First-principles data

hexagonal Sc₃Ir₂CoSn₃ in P6̄2m, No. 189, Ti at the Sc position (Ti_Sc), site fraction 1/9; HSE06; substitution energy: 0.5 eV
tetragonal La₄Si₂Sb in I4̄2d, No. 122, Ga at the Si position (Ga_Si), site fraction 1/8; LDA (remark: doubtful: it includes the strain energy of another functional's geometry); substitution energy: 0.5 eV